Simulation summary

DFT (r2SCAN) predicts that Hf4NbC5(100) surface [I4/m] (3.6 Å film) has a calculated band gap of 0.00 eV.
hybrid DFT (HSE06) gives a (100)-cut slab of Cs3Rb2I5 (about 8 Å thick ({211} on the underlying cubic axes), with K for the outermost Cs) a calculated band gap of 3.67 eV.